DFT results

| formula | symmetry | system | observed | theory | result |
|---|---|---|---|---|---|
| 10-micron-thick 4H-GaN at a doping level of 1e16/cm³ | - | - | - | DFT (PBEsol) | formation enthalpy from the binaries 3.4 meV/atom |
| Li3Ba4SiP2 | R3m | - | - | r2SCAN meta-GGA | calculated density 3.41 g/cm³; cohesive energy (E_coh) 3.19 eV atom⁻¹ |
| orthorhombic MgRhGa | Pnma, #62 | - | - | r2SCAN meta-GGA | calculated density 6.78 g/cm³; formation energy ΔE_cp relative to the most competing phases 38 meV/atom; cohesive energy (E_coh) 3.90 eV atom⁻¹; density of states at the Fermi energy 0.38 per eV per atom |
| BeZnGa6As8 | F-43m | - | - | r2SCAN meta-GGA | mean atomic volume 22 A^3/atom |
| 10^20.47 cm⁻³ Ga-doped germanium grown at a temperature of 900 °C | - | - | - | VASP (PBEsol with hybrid band edges) | log₁₀ of the valence-band hole concentration in cm⁻³ 20.47; log10 of the solubility limit in cm⁻³ 20.67 |
| orthorhombic TlGePS | Pmn21, #31 | - | - | HSE06 hybrid DFT | calculated band gap 1.1 eV |
| Ni32Ge8Si8C | Pm | no spin | - | r2SCAN meta-GGA | mean atomic volume 11 A^3/atom |
| K2Mg(CO3)2 | R-3m | - | density = 2.671 g/cm³ (single crystal) | HSE06+D3 | calculated minimum vertical gap between the valence and conduction bands 6.25 eV; calculated density 2.86 g/cm³; formation energy ΔE_cp relative to the most competing phases -13 meV/atom |
| Rb2PoI6 | Fm-3m | - | - | r2SCAN+rVV10 | calculated density 4.74 g/cm³; formation energy ΔE_cp relative to the most competing phases 17 meV/atom; cohesive energy (E_coh) 2.36 eV atom⁻¹ |
| orthorhombic NbSn2 (011) | Fddd, #70 | - | - | r2SCAN+rVV10 | surface energy per unit area 1.3 J/m^2 |
| CuThON | R3m | - | - | r2SCAN+rVV10 | mean atomic volume 17 A^3/atom |
| GaAs containing 10^19.35 Be atoms/cm³, grown at 480 °C and anion richness 0.7 (0 = anion-poor, 1 = anion-rich) | - | - | - | Our DFT code (r2SCAN) | log₁₀ of the valence-band hole concentration in cm⁻³ 19.35; acceptor binding energy 0.0202 eV; solute supersaturation Δμ -0.265 eV |